DFT results

When a substrate-free ultrathin film of anatase-type TiO<sub>2</sub> (parent space group I41/amd, (001) orientation, 6 cation layers) (in-plane lattice constants optimized, areas taken before relaxation, unpassivated) is calculated with r2SCAN+rVV10 (remark: not checked against measurements), the distance between cation planes 1 and 2, counting inward from the surface (average of top and bottom faces) is 2.359 Å, the distance between cation planes 2 and 3, counting inward from the surface (average of top and bottom faces) is 2.663 Å and the distance between cation planes 3 and 4, counting inward from the surface (average of top and bottom faces) is 2.401 Å. When a freestanding Hf<sub>0.5</sub>Zr<sub>0.5</sub>O<sub>2</sub> membrane with (-101) faces and 8 cation layers, derived from the monoclinic P21/c polymorph (ordering: alternating Hf/Zr planes, surface substitution: O → NH, 3 per face per cell, cell area: 35 Å²) is calculated with r2SCAN+rVV10 (remark: not checked against measurements), the distance between cation planes 1 and 2, counting inward from the surface (average of top and bottom faces) is 1.569 Å, the distance between cation planes 2 and 3, counting inward from the surface (average of top and bottom faces) is 2.015 Å, the distance between cation planes 3 and 4, counting inward from the surface (average of top and bottom faces) is 2.009 Å and the distance between cation planes 4 and 5, counting inward from the surface (average of top and bottom faces) is 1.990 Å. When an unsupported (110) slab of rutile GeO<sub>2</sub> (space group P42/mnm) containing 2 cation layers (before adsorption) is calculated with r2SCAN+rVV10 (remark: not checked against measurements), the distance between cation planes 1 and 2, counting inward from the surface (average of top and bottom faces) is 3.180 Å. We ran r2SCAN+rVV10 on an unsupported (001) nanosheet comprising 4 cationic layers of orthorhombic Pca21-HfO<sub>2</sub> (after in-plane cell relaxation, using pre-relaxation areas, no surface passivation, c as polar axis, P+ and P− faces as cut) (remark: not checked against measurements; the film left that phase as it relaxed, and what it became depends on the search) and found that its vertical distance from cation layer 1 to cation layer 2, counted from the surface with positive bound charge is 2.489 Å, its vertical distance from cation layer 2 to cation layer 3, counted from the surface with positive bound charge is 2.840 Å and its vertical distance from cation layer 3 to cation layer 4, counted from the surface with positive bound charge is 2.489 Å.